Formula  Symmetry  Functional  Result
Rb2Li3Br5  C2/m  r2SCAN+rVV10  DOS effective mass md* of the conduction band 0.37 mₑ; electron effective density of states (Nc) at 300 K 5.5e+18 cm^-3; ΔE to next CB 1.43 eV; hole effective mass mp* 1.9 mₑ; valence band DOS mass 2.5 mₑ; Nv at 300 K 9.8e+19 cm^-3
rhombohedral NaMgHSe  R-3m  r²SCAN  DOS effective mass md* of the conduction band 1.2 mₑ; electron effective density of states (Nc) at 300 K 3.5e+19 cm^-3; ΔE to next CB 0.72 eV; hole effective mass mp* 1.0 mₑ; valence band DOS mass 2.3 mₑ; Nv at 300 K 8.8e+19 cm^-3
C7H7N5O2S  P-1  r2SCAN+rVV10  DOS effective mass md* of the conduction band 8.4 mₑ; electron effective density of states (Nc) at 300 K 6.1e+20 cm^-3; ΔE to next CB 0.01 eV; hole effective mass mp* 4.2 mₑ; valence band DOS mass 4.6 mₑ; Nv at 300 K 2.5e+20 cm^-3
orthorhombic Ca2InCl5  Cmcm  r2SCAN+rVV10  DOS effective mass md* of the conduction band 1.9 mₑ; electron effective density of states (Nc) at 300 K 6.8e+19 cm^-3; ΔE to next CB 0.00 eV; hole effective mass mp* 2.1 mₑ; valence band DOS mass 6.9 mₑ; Nv at 300 K 4.5e+20 cm^-3
orthorhombic K5SbO4F2  Amm2  r²SCAN  DOS effective mass md* of the conduction band 0.62 mₑ; electron effective density of states (Nc) at 300 K 1.2e+19 cm^-3; ΔE to next CB 2.30 eV; hole effective mass mp* 10 mₑ; valence band DOS mass 22 mₑ; Nv at 300 K 2.6e+21 cm^-3
trigonal TlBiMnF6  P-31c  r2SCAN+U  DOS effective mass md* of the conduction band 5.0 mₑ; electron effective density of states (Nc) at 300 K 2.8e+20 cm^-3; energy distance to the next-lowest conduction band with the same spin orientation 0.00 eV; spin splitting between the conduction band edges 0.04 eV; hole effective mass mp* 5.5 mₑ; valence band DOS mass 4.2 mₑ
monoclinic SrFe2F6  C2/m  r2SCAN+U  DOS effective mass md* of the conduction band 0.34 mₑ; electron effective density of states (Nc) at 300 K 5e+18 cm^-3; energy distance to the next-lowest conduction band with the same spin orientation 3.42 eV; spin splitting between the conduction band edges 0.38 eV; hole effective mass mp* 23 mₑ; valence band DOS mass 14 mₑ
tetragonal Mg14ZnNiO16  P4/mmm  r2SCAN+U  DOS effective mass md* of the conduction band 17 mₑ; electron effective density of states (Nc) at 300 K 1.7e+21 cm^-3; energy distance to the next-lowest conduction band with the same spin orientation 0.02 eV; hole effective mass mp* 2.1 mₑ; valence band DOS mass 3.6 mₑ; Nv at 300 K 1.7e+20 cm^-3
monoclinic KTlMnBr4  P21/m  r2SCAN+U+rVV10  DOS effective mass md* of the conduction band 0.99 mₑ; electron effective density of states (Nc) at 300 K 2.5e+19 cm^-3; energy distance to the next-lowest conduction band with the same spin orientation 0.17 eV; hole effective mass mp* 11 mₑ; valence band DOS mass 11 mₑ; Nv at 300 K 8.7e+20 cm^-3
orthorhombic KLaSiO4  Pnma  r²SCAN  DOS effective mass md* of the conduction band 6.5 mₑ; electron effective density of states (Nc) at 300 K 4.2e+20 cm^-3; ΔE to next CB 0.00 eV; hole effective mass mp* 2.5 mₑ; valence band DOS mass 4.2 mₑ; Nv at 300 K 2.1e+20 cm^-3
Sr2H3F  Pmc21  r²SCAN  DOS effective mass md* of the conduction band 2.4 mₑ; electron effective density of states (Nc) at 300 K 9.4e+19 cm^-3; ΔE to next CB 0.00 eV; hole effective mass mp* 4.5 mₑ; valence band DOS mass 6.8 mₑ; Nv at 300 K 4.5e+20 cm^-3
triclinic (C8H12N2)(C2H2O4)  P-1  r2SCAN+rVV10  DOS effective mass md* of the conduction band 5.3 mₑ; electron effective density of states (Nc) at 300 K 3.1e+20 cm^-3; ΔE to next CB 0.60 eV; hole effective mass mp* 4.7 mₑ; valence band DOS mass 6.4 mₑ; Nv at 300 K 4.1e+20 cm^-3